DFT results

Formula, Symmetry, Case, Theory, Calculated band-gap energy [eV]
LiTaN₂, I4̄2d, at the lattice parameters of LiVN₂, DSH, 3.44